Compound; System; Functional; Remark; Result
amorphous ternary oxide containing indium and zinc in a mole ratio of 1 to 5; "Zn atom (with a share of the trapped electrons; neighbours O at 1.96, 2.03 and 2.24 Å; nearest metal Zn at 2.52 Å; 1.94 Å from the defect) at an O vacancy holding one H (charge -1; as H on metal; the missing O was bonded to 1 In and 3 Zn; nearest metals Zn at 1.7 Å, Zn at 1.9 Å, In at 2.1 Å, Zn at 2.6 Å and Zn at 2.9 Å)"; LAK on r2SCAN geometries; "such values missed their lab check; a learned potential made the glass; it may ionize in a larger cell; metals trap two of the electrons, and in HSE06 such forms are almost never as stable as charge +1"; "C_Q(⁶⁷Zn) 19.2 MHz; ηQ 0.63"
amorphous ternary oxide containing gallium and zinc in a mole ratio of 1 to 1; "Zn atom (neighbours O at 1.96, 1.99 and 2.10 Å; H at 1.57 Å; nearest metal Zn at 2.59 Å; 1.57 Å from the defect) at interstitial H (charge -1; as H on metal; nearest metals Zn at 1.6 Å, Zn at 2.0 Å, Zn at 3.2 Å, Ga at 3.2 Å and Zn at 3.5 Å)"; r2SCAN meta-GGA; "such values missed their lab check; a learned potential made the glass; usually not the lowest form at this charge"; "C_Q(⁶⁷Zn) -31.9 MHz; ηQ 0.88"
amorphous ternary oxide containing indium and zinc in a mole ratio of 1 to 1; "Zn atom (bonded to 4 O; 3.10 Å from the defect) at interstitial H (charge +1; as a hydroxyl; nearest metals In at 2.6 Å, In at 2.6 Å, In at 2.8 Å, Zn at 2.9 Å and Zn at 3.1 Å)"; HSE06 on r2SCAN geometries; "such values missed their lab check; a learned potential made the glass"; C_Q(⁶⁷Zn) -30.0 MHz
amorphous Ga-Zn oxide (Ga:Zn = 1:2); Zn atom (bonded to 4 O at 1.86 to 2.04 Å), defect-free, quenched sample 6; r2SCAN meta-GGA; "such values missed their lab check; a learned potential made the glass"; "C_Q(⁶⁷Zn) -23.7 MHz; ηQ 0.89"